DFT results

B3GaP4 (P3m1) by WC => D(E) averaged from about 0.2 eV below to about 0.2 eV above E_F 0.087 states/eV per atom
HfNi5 intermetallic (F-43m) by HSE06 hybrid DFT => formation enthalpy -0.32 eV/atom
ZrAuCl6 (P-1), -3% biaxial strain in the (010) plane, other dimensions held by r²SCAN+D3(BJ) => average distance from each atom to its closest neighbor 2.406 angstrom, d_min(Au–first shell) 2.409 angstrom, largest Au–ligand distance in the first coordination shell 2.420 angstrom
WV3N4 (Cmm2) by PET-OMat-S (machine-learned potential) => formation enthalpy -1.05 eV/atom